formula & case & functional & remark & E$_{seg}$ relative to an interstitial site in bulk Cu (negative if bound) [eV] \\
\hline
B at the Σ27 (115)[1-10] symmetric tilt grain boundary in fcc Cu & substituting for Cu 0.7 Å from the boundary plane, one solute atom per 1.00 nm² & DFT (r2SCAN) & this method missed its lab check & -0.37 \\